Ag in place of one Si atom in the top plane of the Si-terminated C54-TiSi2(111) surface, axes a < b < c, Ag relaxes off the site
functional: rev-vdW-DF2
remark: this method missed its lab check on pure metals; the clean surface is partly reconstructed
reaction energy ΔE for host + Ag(s) → Ag-substituted host + Si(s): 0.73 eV
energy of the impurity at this site relative to the same kind of site 4.4 Å deep (negative means more stable here): -1.19 eV

C in place of one Rh atom 4.5 Å below the stepped Rh(211) surface, C relaxes off the site
functional: BEEF-vdW on rescaled rev-vdW-DF2 geometries
remark: the same calculation in rev-vdW-DF2 missed its lab check on pure metals
E_sub (C from CH₄(g) − 2 H₂(g), Rh to Rh(s)): 3.46 eV

Mo(321) (stepped surface) with Ta on one top-plane Mo site
functional: BEEF-vdW on rescaled rev-vdW-DF2 geometries
remark: the same calculation in rev-vdW-DF2 missed its lab check on pure metals
reaction energy ΔE for host + Ta(s) → Ta-substituted host + Mo(s): -0.24 eV
energy of the impurity at this site relative to the same kind of site 4.0 Å deep (negative means more stable here): 0.27 eV

substitutional O at the Ru site 2.2 Å below the Ru/Si-terminated (110) surface of CsCl-type RuSi, O displaced from the lattice site after relaxation
functional: r2SCAN+rVV10 on rescaled rev-vdW-DF2 geometries
remark: the same calculation in rev-vdW-DF2 missed its lab check on pure metals; metastable, as the impurity lies over 1 eV lower away from the site
energy to replace one ruthenium atom with oxygen, using gaseous H₂O minus H₂ as the source and solid ruthenium as the sink: 3.50 eV
energy of the impurity at this site relative to the same kind of site 4.2 Å deep (negative means more stable here): -0.46 eV

substitutional F at a site 1.9 Å below the Pd(100) surface
functional: BEEF-vdW on rescaled rev-vdW-DF2 geometries
remark: the same calculation in rev-vdW-DF2 missed its lab check on pure metals; metastable, as the impurity lies over 1 eV lower away from the site
F_Pd defect formation energy with chemical potentials fixed by gas-phase HF minus ½ H₂ for F and the elemental solid for Pd: 2.53 eV
energy of the impurity at this site relative to the same kind of site 3.9 Å deep (negative means more stable here): 0.07 eV

Hf-substituted tetragonal MoSi₂(112) (Si-terminated, one Si → Hf, site depth 2.5 Å)
functional: RPBE on rescaled rev-vdW-DF2 geometries
remark: the same calculation in rev-vdW-DF2 missed its lab check on pure metals
reaction energy ΔE for host + Hf(s) → Hf-substituted host + Si(s): 0.96 eV
energy of the impurity at this site relative to the same kind of site 4.4 Å deep (negative means more stable here): -0.21 eV

substitutional In at a site 4.6 Å below the Ru(101̄0) surface
functional: BEEF-vdW on rescaled rev-vdW-DF2 geometries
remark: the same calculation in rev-vdW-DF2 missed its lab check on pure metals
substitutional impurity formation energy (μ_In set by gaseous InH₃ minus 3/2 H₂, μ_Ru by bulk solid Ru): -0.94 eV

Ni(111) (FM state) with P on one Ni site 4.0 Å deep
functional: RPBE on rescaled rev-vdW-DF2 geometries
remark: the same calculation in rev-vdW-DF2 missed its lab check on pure metals
P-for-Ni substitutional energy with μ(P) = E(PH₃, gas) − (3/2)E(H₂, gas) and μ(Ni) = E(FM bulk Ni) per atom: -0.68 eV

single O-for-Si substitution in the top atomic layer of the Si-terminated (112) facet of tetragonal-phase WSi₂, O displaced from the lattice site after relaxation
functional: RPBE on rescaled rev-vdW-DF2 geometries
remark: the same calculation in rev-vdW-DF2 missed its lab check on pure metals
energy to replace one silicon atom with oxygen, using gaseous H₂O minus H₂ as the source and solid silicon as the sink: 0.18 eV
energy of the impurity at this site relative to the same kind of site 4.4 Å deep (negative means more stable here): -3.61 eV

W in place of one Nb atom 3.3 Å below the Si-terminated NbSi2(10-12) surface
functional: r2SCAN+rVV10 on rescaled rev-vdW-DF2 geometries
remark: the same calculation in rev-vdW-DF2 missed its lab check on pure metals
reaction energy ΔE for host + W(s) → W-substituted host + Nb(s): 0.78 eV
energy of the impurity at this site relative to the same kind of site 4.1 Å deep (negative means more stable here): -0.02 eV

substitutional N at the Rh site 4.3 Å below the Al/Rh-terminated RhAl(110) surface, N displaced from the lattice site after relaxation
functional: rev-vdW-DF2
remark: this method missed its lab check on pure metals
substitutional impurity formation energy (μ_N set by gaseous NH₃ minus 3/2 H₂, μ_Rh by bulk solid Rh): 3.93 eV

substitutional Mo at a site 5.4 Å below the Cu(100) surface
functional: r2SCAN+rVV10 on rescaled rev-vdW-DF2 geometries
remark: the same calculation in rev-vdW-DF2 missed its lab check on pure metals
reaction energy ΔE for host + Mo(s) → Mo-substituted host + Cu(s): 1.86 eV

substitutional Pt at the Co site 2.1 Å below the Al/Co-terminated CoAl(110) surface
functional: RPBE on rescaled rev-vdW-DF2 geometries
remark: the same calculation in rev-vdW-DF2 missed its lab check on pure metals
reaction energy for substituting Pt for Co, consuming solid Pt and forming ferromagnetic solid Co: -0.84 eV
energy of the impurity at this site relative to the same kind of site 4.1 Å deep (negative means more stable here): -0.22 eV

Hf_Ta substitutional defect in amorphous Ta₄N₅, site-averaged
functional: PBEsol on r2SCAN geometries
remark: not checked against measurements; a learned potential made the glass
E_f of the substitutional defect relative to bulk Hf and bulk Ta: -1.07 eV

substitutional Ti at a top-layer Si site of the Si-terminated TaSi₂(101̄2) surface
functional: rev-vdW-DF2
remark: this method missed its lab check on pure metals
reaction energy ΔE for host + Ti(s) → Ti-substituted host + Si(s): 1.19 eV
energy of the impurity at this site relative to the same kind of site 4.2 Å deep (negative means more stable here): 0.27 eV

substitutional P at the Ir site 4.4 Å below the Al/Ir-terminated IrAl(110) surface
functional: RPBE on rescaled rev-vdW-DF2 geometries
remark: the same calculation in rev-vdW-DF2 missed its lab check on pure metals
substitutional impurity formation energy (μ_P set by gaseous PH₃ minus 3/2 H₂, μ_Ir by bulk solid Ir): 3.32 eV